Calculated properties

Task: estimate the MACE-MPA-0+D3(BJ) (machine-learned potential) result for AlGaS2Se (Cmc21) (remark: without LO-TO splitting).
Answer: highest phonon wavenumber at q = 0 (without LO–TO splitting) 383 cm-1